Computed values

Cu3Zr2Si (R-3m, rhombohedral); DFT (r2SCAN); DOS within ~0.2 eV of E_F: 0.475 states/eV per atom; DOS spin polarization near E_F: 4.79 %; highest spin magnetic moment among all atomic sites: 0.733 μ_B; isotropically averaged Drude plasma energy: 3.863 eV; ħω_p,ab: 3.752 eV; c-axis Drude plasma frequency: 4.076 eV
PdLa2Si3 (Pmm2, orthorhombic); DFT (LDA); DOS within ~0.2 eV of E_F: 0.467 states/eV per atom
NbSi2 (niobium disilicide) (Cmcm, orthorhombic); DFT (PBEsol); DOS within ~0.2 eV of E_F: 0.424 states/eV per atom
Ru7Nb (P-6m2, hexagonal); hybrid DFT (HSE06); DOS within ~0.2 eV of E_F: 0.652 states/eV per atom
PtIrRuV (Pmmm, orthorhombic); DFT (PBEsol); DOS within ~0.2 eV of E_F: 0.545 states/eV per atom; average Fermi velocity: 4.756 10⁵ m/s; modulus of rigidity (Hill average): 209.1 GPa; polycrystalline Young's modulus (Hill): 515.7 GPa; Poisson's ratio (Hill): 0.233; longitudinal acoustic velocity (polycrystalline average): 6.060 km/s
FeV2 (Fmmm, orthorhombic); DFT (r2SCAN) (remark: doubtful); DOS within ~0.2 eV of E_F: 0.837 states/eV per atom; average Fermi velocity: 3.849 10⁵ m/s; DOS spin polarization near E_F: 37.76 %; highest spin magnetic moment among all atomic sites: 2.246 μ_B
Hf3ScC2S2 (P3m1, trigonal); r2SCAN+SOC; DOS within ~0.2 eV of E_F: 0.323 states/eV per atom
ZrTa3N4 (P-6m2, hexagonal); SCAN; DOS within ~0.2 eV of E_F: 0.269 states/eV per atom
Mo2PtNi (I4/mmm); hybrid DFT (HSE06); DOS within ~0.2 eV of E_F: 0.641 states/eV per atom; average Fermi velocity: 4.127 10⁵ m/s
TaVSi (Imma); DFT (PBEsol); DOS within ~0.2 eV of E_F: 0.690 states/eV per atom; modulus of rigidity (Hill average): 109.0 GPa; polycrystalline Young's modulus (Hill): 280.9 GPa; isotropically averaged Drude plasma energy: 3.291 eV; ρ × λ (directional average): 14.63 10⁻¹⁶ Ω m²; Poisson's ratio (Hill): 0.288
Sc3La (P-6m2, hexagonal); HSEsol; DOS within ~0.2 eV of E_F: 1.135 states/eV per atom; average Fermi velocity: 2.606 10⁵ m/s
Ti2Ta4C3 (P3m1, trigonal); hybrid DFT (HSE06); DOS within ~0.2 eV of E_F: 0.570 states/eV per atom
WP2 (C2/m), +3% uniaxial strain along [100]; revTPSS; DOS within ~0.2 eV of E_F: 0.319 states/eV per atom
NbRhPtAg (I-4m2); rMS-RPBEl; DOS within ~0.2 eV of E_F: 0.410 states/eV per atom; average Fermi velocity: 5.755 10⁵ m/s
TiAuIn2 (P4/mmm); DFT (r2SCAN); DOS within ~0.2 eV of E_F: 0.551 states/eV per atom; average Fermi velocity: 4.391 10⁵ m/s; isotropically averaged Drude plasma energy: 4.149 eV; ħω_p,ab: 3.998 eV; c-axis Drude plasma frequency: 4.437 eV; ρ × λ (directional average): 15.64 10⁻¹⁶ Ω m²
SnCu2GeP4 (I-4, tetragonal); WC; DOS within ~0.2 eV of E_F: 0.489 states/eV per atom